1. the reaction HF* → F* + H* on Al-terminated θ-CuAl2(001) precovered with 10.9 F per nm², 1.46 nm² cell: rev-vdW-DF2 (remark: this method missed its lab check on clean surfaces' barriers; the layer has a lower arrangement that the search missed; the barrier may be too high, as the path starts above the reactants' lowest state; the surface itself rearranges; counts from the reactant's rearranged layer; the top may be too high, as its layer is in a higher form than the reactant's; the search may have missed a lower arrangement of the layer; may include a further rebuilding of the surface; any barrier to entering the layer is left out; the saddle is mainly another motion than the bond's breaking) apparent activation energy relative to the gas-phase reactant 0.04 eV
2. reaction Ni(CO)4* → Ni(CO)3* + CO* on Al/Ni-terminated NiAl(110) precovered with 3.2 CH3 per nm², A = 0.94 nm²: optB88-vdW//rev-vdW-DF2 (remark: the same calculation in rev-vdW-DF2 missed its lab check on clean surfaces' barriers) apparent activation energy relative to the gas-phase reactant -1.74 eV
3. reaction Ti(CH3)2Cp2* → Ti(CH2)(CH3)Cp2* + H* on Al-terminated Al3Ti(110): RPBE//rev-vdW-DF2 (remark: it probably has a faster way to split) apparent activation energy relative to the gas-phase reactant 1.67 eV
4. elementary step O2* → 2O* on Ir(111) in the presence of 1.9 acac* per nm², 1.61 nm² cell, acac: acetylacetonate: RPBE//rev-vdW-DF2 (remark: the barrier may be too high, as the path starts above the reactants' lowest state; any barrier to entering the layer is left out; the top lies below the separated reactants or products) apparent activation energy relative to the gas-phase reactant -0.92 eV
5. the reaction MoOCl4* → MoOCl3* + Cl* on Mo(110) precovered with 5.3 O per nm², 1.12 nm² cell: optB88-vdW//rev-vdW-DF2 (remark: the same calculation in rev-vdW-DF2 missed its lab check on clean surfaces' barriers; the layer rearranges into a higher form than its reference, and a lower one may exist) apparent activation energy relative to the gas-phase reactant -4.81 eV
6. the reaction N2H4* → 2 NH2* on Ru(0001) precovered with 1.9 (EtCp) per nm², 1.59 nm² cell: RPBE//rev-vdW-DF2 (remark: any barrier to entering the layer is left out) apparent activation energy relative to the gas-phase reactant 0.44 eV
7. elementary step CH3CH2CH3* → CH3CH2CH2* + H* on Si-terminated MoSi2(10-11) (hexagonal phase): RPBE//rev-vdW-DF2 apparent activation energy relative to the gas-phase reactant 1.92 eV
8. reaction Ti(N(CH3)2)3(Cp)* → Ti(N(CH3)2)2(Cp)* + N(CH3)2* on Si-terminated C49-TiSi2(021) (axes a < c < b): RPBE//rev-vdW-DF2 apparent activation energy relative to the gas-phase reactant 1.80 eV
9. reaction Al(acac)(CH3)2* → Al(CH3)2* + acac* on Rh(111), acac: acetylacetonate: rev-vdW-DF2 (remark: this method missed its lab check) apparent activation energy relative to the gas-phase reactant -1.09 eV
10. the reaction AlH2(CH2CHCH2)* → AlH2* + CH2CHCH2* on Al/Ir-terminated IrAl(110): r2SCAN+rVV10//rev-vdW-DF2 (remark: the same calculation in rev-vdW-DF2 missed its lab check; the barrier may be far too high, as the path may not begin at the reactant's lowest pose; an earlier saddle may be higher) apparent activation energy relative to the gas-phase reactant -2.73 eV
11. reaction Ni(iPr-amd)2* → Ni(CH3CH(CH3)NC(CH3)NC(CH3)CH3)(iPr-amd)* + H* on Ni-terminated δ-Ni2Si(100) (axes b < a < c), iPr-amd: N,N'-diisopropylacetamidinate: RPBE//rev-vdW-DF2 (remark: the barrier may be too low, as DFT didn't follow the whole path) apparent activation energy relative to the gas-phase reactant 1.25 eV
12. SiCl3OC(CH3)(CHC(CH3)(O))* → acac* + SiCl3* on Co/Si-terminated CoSi(100), acac: acetylacetonate: RPBE//rev-vdW-DF2 (remark: only an estimate, as no saddle converged) apparent activation energy relative to the gas-phase reactant 0.78 eV
13. the reaction RuO4* → RuO3* + O* on Al-terminated RuAl(100) precovered with 2.8 CH3 per nm², 1.07 nm² cell: RPBE//rev-vdW-DF2 (remark: the barrier may be too high, as the path starts above the reactants' lowest state) apparent activation energy relative to the gas-phase reactant -4.85 eV, transition-state energy relative to that on the clean surface, both referenced to the gas phase 0.66 eV
14. formation of SiCl3* and iPr-amd* from SiCl3N(C(CH3)(NCH(CH3)2))(CH(CH3)2)* on the NiSi(111) surface terminated by Ni and Si atoms, iPr-amd: N,N'-diisopropylacetamidinate: r2SCAN+rVV10//rev-vdW-DF2 (remark: the same calculation in rev-vdW-DF2 missed its lab check; only an estimate, as no saddle converged) apparent activation energy relative to the gas-phase reactant -0.01 eV